[r2SCAN+rVV10] clean monoclinic HfO2(001) slab, surface O atom (bonded to 2 Hf, and to In of the adsorbate; level with the adsorbate-free surface's top heavy atom) beside intact adsorbed InMe3, coverage = 0.95/nm2 (remark: the surface is metastable, as it has a lower form): shortest bond length O-Hf = 2.02 Å, longest bond length O-Hf = 2.17 Å, bond length O-In (to the adsorbate) = 2.14 Å